Computed values

Crystal, Symmetry, Theory, Compression modulus [GPa]
Pd8InB, "P3m1, #156", r2SCAN, 171
Mn4Ni6CuGe6, "Im-3m, #229", r2SCAN, 125